Calculated properties

Formula & Functional & Remark & Enthalpy barrier at 298 K for the singlet channel relative to the free reactants [kJ mol⁻¹] \\
\hline
gas-phase formation of TiClF$_3$ and BCl$_2$F from TiF$_4$ and BCl$_3$ via ligand exchange & PBE0-D3(BJ)//ωB97X-D3(BJ) & not checked against measurements; part of the path wasn't followed, so the barrier may be higher & 18.6 \\